DFT results

trigonal NbHfN2 (space group P-3m1, #164); r2SCAN meta-GGA (remark: doubtful); mean density of states in a window of roughly ±0.2 eV centred on EF 0.224 states/eV per atom
ReMoS4, two-dimensional structure, +6% biaxial strain in its plane; DFT (PBEsol); mean density of states in a window of roughly ±0.2 eV centred on EF 0.685 states/eV per atom; E(ε) − E(0) 63.40 meV per atom; average in-plane stress (tensile positive) 5.059 N/m
L12 Ru3Nb; r2SCAN meta-GGA; mean density of states in a window of roughly ±0.2 eV centred on EF 1.051 states/eV per atom; average vF 5.157 10⁵ m/s
monoclinic Mo5Ta (space group P2/m, #10); r2SCAN+rVV10; mean density of states in a window of roughly ±0.2 eV centred on EF 0.464 states/eV per atom
monoclinic PtSnTe4 (space group P2/m, #10), -2.4% uniaxial strain along [010]; DFT (PBE); mean density of states in a window of roughly ±0.2 eV centred on EF 0.338 states/eV per atom; E(ε) − E(0) 3.762 meV per atom; σ (uniaxial, tension positive) -1.671 GPa
orthorhombic TiTaO4 (space group Cmmm, #65); DFT (PBEsol); mean density of states in a window of roughly ±0.2 eV centred on EF 0.539 states/eV per atom; spin polarization near the Fermi level 37.78 %; largest on-site spin moment 0.394 μB
trigonal VHf2N3 (space group P-3m1, #164), on the lattice of Hf2ZrN3; DFT (PBE); mean density of states in a window of roughly ±0.2 eV centred on EF 0.539 states/eV per atom
monoclinic Sn5Ge3 (space group Cm, #8), +1% uniaxial strain along [010]; DFT (PBEsol); mean density of states in a window of roughly ±0.2 eV centred on EF 0.086 states/eV per atom; E(ε) − E(0) 0.586 meV per atom; σ (uniaxial, tension positive) 0.707 GPa
Pt2S2SeTe (space group P3m1); PBE+D3(BJ); mean density of states in a window of roughly ±0.2 eV centred on EF 0.599 states/eV per atom
NbSSe, two-dimensional structure, +1% biaxial strain in its plane; DFT-LDA; mean density of states in a window of roughly ±0.2 eV centred on EF 0.920 states/eV per atom
1T-platinum(IV) selenide, +1.5% biaxial strain in the (0001) plane; optB88-vdW; mean density of states in a window of roughly ±0.2 eV centred on EF 0.215 states/eV per atom; E(ε) − E(0) 4.935 meV per atom; average in-plane stress (tensile positive) 2.335 GPa
cubic SnPtInLi (space group F-43m, #216); DFT (PBEsol); mean density of states in a window of roughly ±0.2 eV centred on EF 0.269 states/eV per atom; average vF 8.424 10⁵ m/s; G_VRH 22.12 GPa; Young's modulus (Voigt–Reuss–Hill average) 61.67 GPa; C11 110.8 GPa; C12 89.70 GPa
rhombohedral TaVCSi (space group R3m, #160), -1% uniaxial strain along [0001]; DFT-LDA; mean density of states in a window of roughly ±0.2 eV centred on EF 0.847 states/eV per atom; average vF 3.649 10⁵ m/s; E(ε) − E(0) 0.612 meV per atom; σ (uniaxial, tension positive) -1.628 GPa
GeNiSi (space group F-43m); DFT (PBEsol); mean density of states in a window of roughly ±0.2 eV centred on EF 0.331 states/eV per atom; average vF 7.556 10⁵ m/s; G_VRH 41.46 GPa; Young's modulus (Voigt–Reuss–Hill average) 113.0 GPa; C11 178.9 GPa; C12 117.0 GPa
orthorhombic Nb4CN3 (space group Cmmm, #65); DFT (PBE); mean density of states in a window of roughly ±0.2 eV centred on EF 0.424 states/eV per atom
Ag4VO4 (space group I-4), +1% biaxial strain in the (100) plane; DFT (PBEsol) (remark: doubtful); mean density of states in a window of roughly ±0.2 eV centred on EF 0.224 states/eV per atom